Calculated properties

Q: What does HSE06-D3(BJ)//r²SCAN+rVV10 with a CCSD(T) cluster correction give for the etch step (*O)3Si(NH2) + HCl(g) → (*O)2SiCl(NH2) + *OH (HCl breaking the Si-O back bond) on α-cristobalite SiO2(101) with 4.9 single silanols per nm² (1.63 nm² cell) (remark: not checked against measurements; a proton is already shared or passed in the adsorbed state)?
A: The adsorption energy ΔE_ads of the unreacted species (more negative = more strongly bound) is -0.68 eV.

Q: What does HSE06-D3(BJ)//r²SCAN+rVV10 give for the reaction O-H* + AlCl3 → O-AlCl2* + HCl (first ligand exchange) on hydroxylated α-Al2O3(0001) slab carrying 5.1 terminal OH and 5.1 bridging OH groups per square nanometre (cell area 1.37 nm²) (remark: not checked against measurements; includes a rearrangement of the surface; other bonds change too)?
A: The binding energy of the reactant to the surface (negative if bound) is -2.74 eV.

Task: estimate the HSE06-D3(BJ)//r²SCAN+rVV10 result for the ligand transfer F* + SiHCl(CH3)2 → H* + SiFCl(CH3)2, which hands H to a top In atom (originally bonded to 6 F) on InF3(01-12) (1.17 nm² cell) (remark: not checked against measurements).
Answer: adsorption energy E_ads prior to reaction, with negative values for exothermic adsorption -0.45 eV

Q: What does ωB97M-V//r²SCAN+rVV10 give for the ligand transfer F* + NbCl5 → Cl* + NbFCl4, which hands Cl to a top La atom (originally bonded to 9 F) on (0001)-oriented LaF3 surface (1.33 nm² supercell) (remark: not checked against measurements)?
A: The adsorption energy E_ads prior to reaction, with negative values for exothermic adsorption is -1.85 eV, the ΔE (separated reactants → separated products) is -0.50 eV, the energy of the adsorbed products relative to the separated reactants, before desorption is -1.21 eV and the E_des of the gaseous product is 0.71 eV.

Q: What does r²SCAN+rVV10 give for the etch step (*Ge)2(*GeI)GeI + I2(g) → (*Ge)(*GeI)GeI2 + *GeI (I2 breaking the Ge-Ge back bond) on Ge(100)-(2×1), with one I on each dimer atom (1.28 nm² cell) (remark: not checked against measurements)?
A: The adsorption energy ΔE_ads of the unreacted species (more negative = more strongly bound) is -0.34 eV and the E(product) − E(separated reactants) is 1.47 eV.

Q: What does HSE06-D3(BJ)//r²SCAN+rVV10 give for the etch step (*GeH)(*Si)2Si(OH) + H2O(g) → (*Si)2Si(OH)2 + *GeH2 (H2O breaking the Si-Ge dimer bond) on Si0.5Ge0.5(100): OH on each dimer Si, H on each dimer Ge, on alternate sides of the row (site Si initially bonded to O (1.66 Å), Si (2.35 Å), Si (2.37 Å) and Ge (2.47 Å), 1.22 nm² cell) (remark: not checked against measurements; one random arrangement of the alloy)?
A: The adsorption energy E_ads prior to reaction, with negative values for exothermic adsorption is -0.60 eV and the E(product) − E(separated reactants) is -0.93 eV.

Q: What does r²SCAN+rVV10 give for the etch step CF4(g) → CF3 (on 3 W) + F (on 1 W) (CF4 breaking its C-F bond) on WC(0001)-W termination, bare (0.88 nm² supercell) (remark: not checked against measurements)?
A: The adsorption energy E_ads prior to reaction, with negative values for exothermic adsorption is -0.23 eV, the E(product) − E(separated reactants) is -1.35 eV and the relative energy of the most energetically favourable product found for the same dissociation (separated reactants taken as zero, bonding possibly unlike that in the equation) is -1.87 eV.

Task: estimate the RPBE//r²SCAN+rVV10 result for the reaction H(g) + CH3* → CH4(g) (abstraction by a radical) at a surface Si atom on 4H-SiC(11-20) with H on all other sites (neighbouring C atom carrying H, lateral cell area 1.07 nm²) (remark: not checked against measurements).
Answer: E_ads of the unreacted molecule (negative = bound) 0.04 eV, E(adsorbed products) − E(separated reactants), before desorption -1.45 eV and product desorption energy -0.07 eV